TASK gives W substituting for Ga, with H added, near the a-SiO₂/a-InGaZnO₄ interface (distance from interface 1 into the amorphous InGaZnO₄: 0.3 Å) (remark: one site in one model; the passivant doesn't stay bonded at the defect; an unsure charge correction; its depth differs with its charge; not checked against measurements) a defect level (+4/+3) above EV of a-InGaZnO₄ of 1.10 eV.